AuAlCl4 [C2/m], at 3 GPa by PBE+D3(BJ) → a 11.00 angstrom, b 3.379 angstrom, c 6.801 angstrom, crystal density 4.964 g/cm3, avg. NN distance r_NN 2.375 angstrom, shortest Al–X distance (X in the first shell) 2.283 angstrom
Mn2Fe2V2O9 [P-3c1] by PBE+U → a 5.171 angstrom, c 14.13 angstrom
Sr₂TiRuO₆ [P4/mmm] by r²SCAN → a 3.922 angstrom, c 7.866 angstrom, crystal density 5.767 g/cm3, avg. NN distance r_NN 2.114 angstrom, shortest Sr–X distance (X in the first shell) 2.759 angstrom, maximum distance from Sr to its first-shell neighbors 2.796 angstrom
HfGeSiO₆ [P2] by r²SCAN → a 5.313 angstrom, b 6.090 angstrom, c 5.606 angstrom, crystal density 3.864 g/cm3, avg. NN distance r_NN 1.689 angstrom, β angle of the conventional unit cell 117.3 °
ordered Hf₀.₇₅Zr₀.₂₅C [Cmmm], under uniaxial strain of -1.5% in the [100] direction by GGA-PBEsol → a 6.439 angstrom, b 9.264 angstrom, c 3.282 angstrom, crystal density 11.45 g/cm3, avg. NN distance r_NN 2.296 angstrom, shortest Hf–X distance (X in the first shell) 2.288 angstrom
Li₂CuAlN₂ [Pmn2₁] by GGA-PBE → a 3.202 angstrom, b 7.544 angstrom, c 4.762 angstrom, crystal density 3.823 g/cm3, avg. NN distance r_NN 1.949 angstrom
MoSeTe [P6̄m2], (0001) in-plane biaxial strain of +1.5% by rev-vdW-DF2 → a 3.475 angstrom, c 27.01 angstrom, crystal density 7.114 g/cm3, avg. NN distance r_NN 2.637 angstrom, shortest Te–X distance (X in the first shell) 2.726 angstrom, maximum distance from Te to its first-shell neighbors 2.735 angstrom
Ru₅Rh [Pmm2], under uniaxial strain of +1.5% in the [100] direction by GGA-PBE → a 2.763 angstrom, b 12.85 angstrom, c 4.701 angstrom, crystal density 12.10 g/cm3, avg. NN distance r_NN 2.647 angstrom, shortest Ru–X distance (X in the first shell) 2.634 angstrom
ordered AlAs₀.₅Sb₀.₅ [P3m1] by GGA-PBE → a 4.216 angstrom, c 6.949 angstrom, crystal density 3.891 g/cm3, avg. NN distance r_NN 2.544 angstrom, shortest Al–X distance (X in the first shell) 2.497 angstrom, maximum distance from Al to its first-shell neighbors 2.692 angstrom
ordered Sn₀.₅Ge₀.₅N [Ima2], (001) in-plane biaxial strain of +1% by GGA-PBE → a 5.765 angstrom, b 7.890 angstrom, c 5.134 angstrom, crystal density 6.240 g/cm3, avg. NN distance r_NN 1.979 angstrom, shortest Ge–X distance (X in the first shell) 1.844 angstrom
CoAu₂AgSn₄ [P2/m], under uniaxial strain of +1% in the [010] direction by GGA-PBEsol → a 5.401 angstrom, b 4.195 angstrom, c 7.307 angstrom, crystal density 10.39 g/cm3, avg. NN distance r_NN 2.651 angstrom, shortest Ag–X distance (X in the first shell) 2.700 angstrom
CaGaAl₂As [P3m1], under uniaxial strain of -1% in the [0001] direction by GGA-PBE → a 4.239 angstrom, c 7.167 angstrom, crystal density 3.554 g/cm3, avg. NN distance r_NN 2.652 angstrom, shortest Ca–X distance (X in the first shell) 3.011 angstrom, maximum distance from Ca to its first-shell neighbors 3.098 angstrom